First-principles data

Q: What does r2SCAN+rVV10 give for the 8-formula-unit BaTiO₃ perovskite supercell with 1 Pb substituted for Ba (R3m phase, no external stress) (remark: not checked against measurements)?
A: The ECoN(Pb) is 10.5, the Δr_max(Pb) from the ideal site is 0.28 angstrom, the avg. bond distance for Ti is 1.950 angstrom, the shortest Ti–X bond (X = any bonded atom) is 1.867 angstrom, the ECoN(Ti) is 5.2 and the Δr_max(Ti) from the ideal site is 0.22 angstrom.

Task: estimate the DFT-r2SCAN result for As on Si's site near the interface of SiO2 on Si(001) (model 3) (1.6 Å into the amorphous SiO2 from interface 2, at a site bonded to 4 O) (remark: one site in one model; shallow levels aren't counted).
Answer: equilibrium trap charge state with E_F at E_v of Si 1 e and equilibrium defect charge for the Fermi level at E_C of Si -1 e

Task: estimate the DFT-HSE06 result for La on Zr's site next to Y on Zr's site in HfZrO4 in Pc (polar orthorhombic phase, Hf and Zr in alternate (001) planes, charge -1, spin 1/2, about C1 symmetry, nucleus: O with 1 O at 2.12 Å, 2 Hf at 2.18 to 2.26 Å, 1 Zr at 2.21 Å and 1 Y at 2.38 Å, 2.12 Å from the atom with the most spin) (remark: this charge is never the stable one).
Answer: p contribution to the site's PAW-sphere spin magnetisation 0.323 electrons

Task: estimate the DFT-r2SCAN result for a missing O atom paired with substitutional Be on the Ga site in beta-gallia (charge +1, at a 4-fold site of Ga and a 3-fold site of O, Cs symmetry, local vibrational mode: the highest of 2).
Answer: fraction of the mode's kinetic energy localized on the defect's Be atom 0.68, proportion of the vibrational mode's kinetic energy carried by an O neighbour 1.56 Å away from the Be of the defect (greater share of 2 such neighbours) 0.14 and fraction of the mode's kinetic energy on an O atom 1.56 Å from the defect's Be (smaller fraction of 2 such atoms) 0.13

Task: estimate the binary-encounter-Bethe (BEB) theory on G0W0 levels//ωB97X-D3(BJ) result for gaseous WCl5(NHMe2) (name: pentachloro(dimethylamine)tungsten) (remark: not checked against measurements).
Answer: maximum total electron-impact ionization cross section 31.4 Å² and electron energy at which the ionization cross section peaks 70 eV

Q: What does DFT-HSE06 give for Hf on Al's site next to Zr on Al's site in wurtzite AlN in P63mc (charge 0, spin 1, about Cs symmetry, nucleus: Zr with 5 N at 2.09 to 2.79 Å, part of the defect and with the most spin) (remark: hardly checked against measurements for such a metal; the ground state is unsure; the orbital term is left out, and may be large; the isotropic part lacks core polarization)?
A: The ⁹¹Zr anisotropic hyperfine coupling constant b (A∥ = a + 2b) is -7.91 MHz.

Task: estimate the HSE06 on r2SCAN geometries result for a Ga atom (bonded to 5 O; 2.42 Å from the defect) at interstitial H (charge +1; as a hydroxyl; nearest metals Ga at 2.4 Å, Zn at 2.5 Å, In at 2.6 Å, In at 2.8 Å and Zn at 3.4 Å) in amorphous In-Ga-Zn oxide (In:Ga:Zn = 1:4:1) (remark: such values missed their lab check; a learned potential made the glass).
Answer: quadrupole interaction constant C_Q of the ⁷¹Ga nucleus 18.4 MHz

Task: estimate the RPBE result for Ar at the Mo(110)/α-Al₂O₃(0001) coincidence interface with Al-terminated α-Al₂O₃ (areal solute density 1/0.77 nm⁻², commensurate 11:4 surface cells, θ = 7.1°, ε(Al₂O₃) = 2.4%, -3.9%) (remark: the same calculation in r2SCAN missed its lab check; an idealized interface, with no sites tried inside the Al2O3; the cell's two interfaces act on each other across the thin layer; a lower, rearranged form isn't counted).
Answer: effect of solute on work of separation, per solute atom, Rice-Wang (positive = cohesion-enhancing, negative = embrittling), Mo-side fracture surface carrying the solute -4.85 eV